DFT results

| Formula | Case | Method | Remark | net atomic charge on the attacked Al (Bader) [e] | Bader effective charge of the departing O atom [e] | AIM charge on the fluorine atom from the reactant molecule [e] | Atoms-in-molecules (AIM) net charge of the transferred hydrogen [e] |
|---|---|---|---|---|---|---|---|
| amorphous MgAl2O4 | reaction Al-O + HF → Al-F + H-O of one molecule with one Al-O bond, at one 1.84 Å bond picked for a low transition state, with the attacked Al bonded to 5 O, and the leaving O to 2 Al and 1 Mg at angles of 94° and 141° to the bond, with the molecule beside it, before it reacts | r²SCAN+rVV10 | a learned potential made the glass | 2.49 | -1.64 | -0.82 | 0.74 |